Calculations on In4Au (#68) (under biaxial strain of +2% in the (010) plane, other dimensions fixed) with PET-MAD-S 1.6 (machine-learned potential) yield an E_strain of 6.611 meV atom⁻¹ and an average in-plane normal stress (+ tensile, − compressive) of 2.068 GPa.
Calculations on Cu3SbTe4 (#221) with rSCAN (remark: doubtful) yield a density of electronic states g(E) within roughly 0.2 eV on either side of the Fermi level of 0.529 states/eV per atom.
Calculations on MnVF5 (C2/c) with r2SCAN yield a largest atomic spin magnetic moment of 4.630 μB.
With PBE+D3(BJ), we obtain for ordered In0.75Ga0.25Se0.75S0.25 (#156) (under biaxial strain of +3% in the (0001) plane, other dimensions fixed) an E_strain of 12.51 meV atom⁻¹ and an average in-plane normal stress (+ tensile, − compressive) of 2.494 GPa.